[GGA-PBEsol] W2Si3C5 (space group R3m), +2% uniaxial strain along [0001]: average strain perpendicular to the loading direction = -0.468 %